rhombohedral ordered CdS0.5Te0.5 (space group R3m) (+2% uniaxial strain along [1-100]) was studied in Stillinger-Weber (force field), where its mean atomic volume equals 29.4 A^3/atom. tetragonal GeSb2S4 (space group I-4m2) was studied in GGA-PBEsol, where its mean atomic volume equals 22.4 A^3/atom. Within PBE+D3(BJ), trigonal ZrTiS2Se2 (space group P3m1) is found to have a mean atomic volume of 21.1 A^3/atom. Ba4BiSb (space group I4mm) (-2.4% biaxial strain in the (001) plane) was studied in GGA-PBE, where its mean atomic volume equals 43.8 A^3/atom. Within PET-OMat-S (machine-learned potential), BiRuLa2O6 (space group R3) (at 5 GPa) is found to have a mean atomic volume of 14.2 A^3/atom. Within r²SCAN+D3(BJ)-ATM, monoclinic Li2InGaO4 (space group C2/m) is found to have a mean atomic volume of 9.8 A^3/atom. Within MACE-MPA-0 (machine-learned potential), Fe2Ni (space group C2/m) (-0.5% biaxial strain in the (001) plane) is found to have a mean atomic volume of 11.5 A^3/atom. Within LDA, MgZnO2 (space group R3m) (+2.4% uniaxial strain along [11-20]) is found to have a mean atomic volume of 11.7 A^3/atom.